Simulation summary

| crystal | symmetry | case | theory | remark | top zone-centre optical mode [1/cm] |
|---|---|---|---|---|---|
| cubic Na3SbSe4 | - | +2.4% isotropic strain within the (001) plane | PBE | without LO-TO splitting | 241 |
| Sc3In2N5 | #71 | - | PBEsol | without LO-TO splitting | 603 |
| Ti3W3Al2C4 | #156 | - | PET-OMAD-S (machine-learned potential) | without LO-TO splitting | 702 |
| L12 Ni3Fe | #221 | - | EAM (force field) | without LO-TO splitting | 311 |